First-principles data

LuTaO4 in I41/a was studied in PBEsol (remark: without LO-TO splitting), where its top zone-centre optical mode equals 798 cm-1.

GaAl₃P₂Sb₂ in C2 was studied in MS2 (remark: doubtful: it includes the strain energy of another functional's geometry), where its mixing enthalpy with respect to I-42d Al₂PSb and I-42d Ga₂PSb equals 1.738 meV/atom.